Simulation summary

compound; space group; case; experiment; method; remark; result
InAl7N8; Cm; Co at the In position (Co(In)), alloy with an ordered atomic arrangement; -; DD-RSH-CAM; "less sure for a partly filled d or f shell; this method missed its lab check"; "transition level above valence band (+1/0) 0.46 eV; transition level below conduction band (+1/0) 4.77 eV; transition level above valence band (0/-1) 2.46 eV; transition level below conduction band (0/-1) 2.76 eV"
silicon; -; Au on a lattice site (Au(Si)), net magnetization 2 μB (q = +1), 1 μB (q = 0); Si (Fd-3m): defect level above the valence band 0.35 eV (for Au, donor level), defect level below the conduction band 0.76 eV (for Au, donor); HISS; "the spin is unsure; this method missed its lab check"; "transition level above valence band (+1/0) 0.39 eV; transition level below conduction band (+1/0) 1.03 eV"
YAG (Y3Al5O12); Ia-3d; Sn on Al's site, on the 16a site with 6 O neighbours at a mean 1.92 Å; -; DD-RSH-CAM; "the host's gap may be too wide; this method missed its lab check"; "transition level above valence band (+1/-1) 6.81 eV; transition level below conduction band (+1/-1) 1.28 eV"
monoclinic HfO2; P21/c; Ir on Hf's site; -; DD-RSH-CAM; "spin-orbit coupling matters here, and is left out; less sure for a partly filled d or f shell"; "transition level above valence band (-1/-3) 5.15 eV; transition level below conduction band (-1/-3) 1.63 eV"